Calculated properties

Within r2SCAN+rVV10, ZrO2 with the monoclinic P21/c structure and dual cation substitution by Sc (6.25%) and W (3.12%) (stress-free, one quasi-random Zr29Sc2WO64 cell) (remark: not checked against measurements) is found to have a Hill bulk modulus of 166 GPa and a Hill shear modulus of 91 GPa.

A kink in the step along [-111] on the (211) surface of Mo (Im-3m) (unreconstructed, from the vicinal (15 7 10) surface with kinks 8.1 Å apart and terraces 11.6 Å wide, mean over the Mo atoms with 8 neighbours within 3.25 Å) was studied in PBEsol, where its outward displacement from the bulk site (normal to the vicinal surface) equals -0.19 Å, its mean change in its bond lengths from the bulk equals -2.9 % and its centre of its occupied d states (relative to the Fermi level) equals -2.20 eV.